Within CCSD(T)//ωB97X-D3(BJ), the gas-phase dissociation WSCl4 → WSCl3 + Cl (remark: not checked against measurements; some of this molecule's thresholds have a large triples correction) is found to have a bond dissociation energy at 0 K of 2.89 eV.

Within PBE0-D3(BJ)//ωB97X-D3(BJ), the gas-phase dissociative ionization e⁻ + WOCl3 → WCl3 + O⁺ + 2 e⁻ (remark: not checked against measurements) is found to have a thermochemical threshold energy at 0 K of 20.66 eV.

Within scalar-relativistic r²SCAN, an isolated Rh⁰–Cs⁰ atom pair (lowest electronic state found, unrestricted calculation) is found to have a net number of unpaired spins (1.6 Å apart) of 0.00, a net number of unpaired spins (1.8 Å apart) of 0.00, a net number of unpaired spins (2 Å apart) of 0.00 and a net number of unpaired spins (2.2 Å apart) of 0.00.

The O knock-on in cubic magnesium oxide (Fm-3m) (struck atom bonded to 6 Mg, 35.7 eV transferred, single event, 184 atoms per cell, 0 K, initial momentum along [0.59 -0.85 -1], 46° off the direction to a bonded atom, Mg lying 3.5 Å downrange at a lateral offset of 0.8 Å) was studied in r²SCAN molecular dynamics, where its kinetic energy of the struck atom (at 27.68 fs) equals 0.66 eV, its kinetic energy of the struck atom (at 42.84 fs) equals 0.65 eV, its kinetic energy of the struck atom (at 62.86 fs) equals 0.24 eV, its kinetic energy of the struck atom (at 93.24 fs) equals 0.56 eV, its kinetic energy of the struck atom (at 139.22 fs) equals 0.22 eV and its kinetic energy of the struck atom (at 211.3 fs) equals 0.27 eV.

β-molybdenum monoboride (r²SCAN meta-GGA geometry, axes labelled b, a, c from longest to shortest) was studied in DFT (PBEsol), where its mean Fermi velocity equals 6.65 ×10⁵ m/s.

Within r²SCAN ΔSCF on r²SCAN+rVV10 geometries, a C atom (bonded to 3 F and C) of intact adsorbed CF3COOH on Ru(0001), with a quarter layer of O in hcp hollows (2×2) (coverage 0.99 per nm²) (remark: not checked against measurements) is found to have a core-level C 1s binding-energy shift (relative to C bonded to 3 F and C in gaseous CF3COOH, after adding the adsorbate-free surface's work function) of -1.74 eV, an initial-state part of the C 1s shift (relative to C bonded to 3 F and C in gaseous CF3COOH, after adding the adsorbate-free surface's work function) of 0.32 eV and a final-state (screening) part of the C 1s shift (relative to C bonded to 3 F and C in gaseous CF3COOH, after adding the adsorbate-free surface's work function) of -2.06 eV.

Within LAK on r²SCAN geometries, an O atom (bonded to 3 In; 3.01 Å from the defect) at an O vacancy holding two H (charge +2; as one H on metal and a hydroxyl; the missing O was bonded to 4 In; nearest metals In at 2.1 Å, In at 2.2 Å, In at 2.3 Å, In at 2.7 Å and In at 3.6 Å) in amorphous phase of In-Ga-Zn-O with 4:1:1 cation stoichiometry (remark: such values missed their lab check; a learned potential made the glass; includes a lasting rearrangement of the glass) is found to have a quadrupole coupling C_Q of ¹⁷O of 5.56 MHz.

the gas-phase dissociation C2H5I⁺ → CH2ICH2 + H⁺ (parent molecule: iodoethane) was studied in ωB97M-V//ωB97X-D3(BJ) (remark: not checked against measurements), where its dissociation energy at 0 K equals 8.40 eV.

Within B2GP-PLYP-D3(BJ)//ωB97X-D3(BJ), dissociative electron attachment to gas-phase InCl3 yielding InCl2⁻ + Cl (remark: not checked against measurements) is found to have a thermochemical threshold energy at 0 K of 0.25 eV.

Within DD-RSH-CAM, a Mo interstitial defect in tetragonal zirconia (remark: a lower state may be missing; a charge may not be stable; this method missed its lab check on levels) is found to have a zero phonon line (electron capture at charge +3) of 3.34 eV, a relaxation energy (electron capture at charge +3) of 0.91 eV, a mean phonon energy (electron capture at charge +3) of 67 meV, a lower bound on the Huang Rhys factor (electron capture at charge +3) of 13.5, a classical barrier to nonradiative capture (electron capture at charge +3) of 1.62 eV and an emission peak if radiative (electron capture at charge +3) of 2.43 eV.

The reaction MoF6 → MoF5* + F* on (0001) surface of wurtzite CoO bearing 5.7 bridging OH groups per square nanometre, representing cobalt native oxide (supercell area 1.40 nm², p_gas = 10 Pa) was studied in transition-state theory on HSE06-D3(BJ)//r²SCAN+rVV10 (remark: r2SCAN+rVV10 missed its lab check on sticking probabilities; a higher saddle may lie on the way; a lower path may exist; other bonds change too; the saddle may be that of another motion), where its log10 of the reaction probability per collision (250 °C) equals 0.0.

The reaction AsH3(g) → AsH2* + H* (dissociative adsorption) at neighbouring atoms of two dimers in one row (bare Ge and bare Ge) on clean Si(001)-2x1 (periodic surface cell, 2.36 nm²) was studied in rev-vdW-DF2//r²SCAN+rVV10 (remark: not checked against measurements; a state with two lone dangling bonds may have a lower, spin-polarized form), where its reaction energy (from the separated reactants to the product) equals -1.25 eV.

the gas-phase dissociation CCl3Br⁺ (in loosely held pieces) → CCl3 + Br⁺ was studied in ωB97M-V//ωB97X-D3(BJ) (remark: not checked against measurements), where its dissociation energy at 0 K equals 3.93 eV.

A vanadium substitutional on Ga in cubic gallium arsenide was studied in r2SCAN meta-GGA, where its Bader charge of the V atom (defect charge 0) equals 1.23 e and its Bader charge of the V atom (defect charge -1) equals 1.10 e.

Within B2GP-PLYP-D3(BJ)//ωB97X-D3(BJ), dissociative electron attachment to gas-phase ReOCl2 yielding O⁻ and ReCl2 (remark: not checked against measurements) is found to have a thermochemical threshold energy at 0 K of 5.45 eV.

Within r2SCAN meta-GGA, tetragonal (P42/nmc) HfO2 with Si on 12.5% of the cation sites (stress-free, one quasi-random Hf28Si4O64 cell) (remark: not checked against measurements; the tetragonal cell is distorted, and is tetragonal only on average) is found to have a shortest edge of the pseudocubic cell of 5.009 Å, a middle edge of the pseudocubic cell of 5.043 Å and a longest edge of the pseudocubic cell of 5.251 Å.

Cl on O's site in amorphous InGaZnO4 (cooled at 270 K/ps) (mean over sites, Fermi level at the conduction band minimum, against ½Cl2 and ½O2) was studied in r2SCAN meta-GGA (remark: a learned potential made the glass; not checked against measurements; some of its traps are shallow in r2SCAN, and may ionise in a larger cell), where its formation energy (charge -1) equals 3.04 eV.

Within DD-r²SCAN, a Zn substitutional on Al in 2H-aluminum nitride (spin magnetic moments of 2 and 1 μB in charge states +1 and 0, respectively) (remark: such values missed their lab check) is found to have a relaxation energy (charge +1, from the geometry of charge 0) of 0.57 eV, a Huang Rhys factor (charge +1, from the geometry of charge 0) of 12, an effective phonon energy (charge +1, along the +1/0 configuration coordinate) of 37 meV, a relaxation energy (charge 0, from the geometry of charge +1) of 0.74 eV, a Huang Rhys factor (charge 0, from the geometry of charge +1) of 13 and an effective phonon energy (charge 0, along the +1/0 configuration coordinate) of 48 meV.

The etch step (*O)3SiCl + HCl(g) + H2O(g) → (*O)2SiCl2 + *OH + H2O(g) (HCl breaking the Si-O back bond, with H2O as the proton's relay) on amorphous SiO2 with 4.1 OH per nm² (at the Si that starts bonded to O at 1.60, O at 1.62, O at 1.64 and Cl at 2.04 Å, whose 1.64 Å bond breaks, 1.45 nm² cell) was studied in transition-state theory on HSE06-D3(BJ)//r²SCAN+rVV10 (remark: r2SCAN+rVV10 missed its lab check on barriers; one patch of a glass that a learned potential made; one site of one small amorphous model; the reference surface relaxed to a lower form; the surface is metastable, as it has a lower form), where its log10 of the rate constant of crossing the barrier in s⁻¹ (from the adsorbed state, 25 °C) equals -8.4, its log10 of the rate constant of crossing the barrier in s⁻¹ (from the adsorbed state, 250 °C) equals 0.1 and its log10 of the rate constant of crossing the barrier in s⁻¹ (from the adsorbed state, 600 °C) equals 4.6.

an unsupported (001) nanosheet comprising 6 cationic layers of m-HfO2 (P21/c) (each face losing 1 O per 26 Å² and gaining 2 F for every O lost) was studied in one-shot HSE06 on r²SCAN+rVV10 orbitals and geometries (remark: not checked against measurements; the k-mesh can miss a band edge), where its electron affinity (from the bulk band edge, mean of both faces) equals 2.67 eV.

An O atom (neighbours Ga at 1.88 Å (which has 4 O), Ga at 1.89 Å (4 O), Ga at 2.30 Å (4 O); 5.26 Å from the defect) at an O vacancy holding one H (charge 0; as H on metal; the missing O was bonded to 1 Ga and 3 Zn; nearest metals Zn at 1.5 Å, Ga at 2.1 Å, Zn at 2.6 Å, Zn at 3.1 Å and Ga at 3.2 Å) in amorphous phase of In-Ga-Zn-O with 1:3:6 cation stoichiometry was studied in r2SCAN meta-GGA (remark: a learned potential made the glass; this form is never the stable one in HSE06), where its net s spin on the atom (in its PAW sphere) equals 0.009 electrons and its net p spin on the atom (in its PAW sphere) equals 0.086 electrons.

Within r²SCAN+rVV10, hexagonal molybdenum disulfide (P63/mmc) (2H polytype, [2-1-10] uniaxial tension, all other stress components zero) (remark: the structure may change to another form before the highest stress) is found to have a distance between the Mo-S neighbours that the load stretches most (at 20% tensile strain) of 2.518 Å, a distance between the Mo-S neighbours that the load stretches most (at 22.5% tensile strain) of 2.529 Å and a distance between the Mo-S neighbours that the load stretches most (at 25% tensile strain) of 2.540 Å.

Within PBE0-D3(BJ), the gas-phase reaction La(iBu)Cl2 → LaCl2 + iBu (remark: not checked against measurements) is found to have a bond dissociation enthalpy at 298 K of 272.0 kJ/mol and a reaction entropy at 298 K and 1 bar of 179 J/(mol K).

Within scalar-relativistic ωB97M-V, an isolated Ge⁰–Nb⁰ atom pair (lowest-lying state found, measured from the free-atom dissociation limit) (remark: not checked against measurements) is found to have an interaction energy (1.3 Å apart) of 40.46 eV, an interaction energy (1.4 Å apart) of 25.65 eV, an interaction energy (1.5 Å apart) of 15.91 eV, an interaction energy (1.6 Å apart) of 9.478 eV, an interaction energy (1.8 Å apart) of 2.099 eV and an interaction energy (2 Å apart) of -0.904 eV.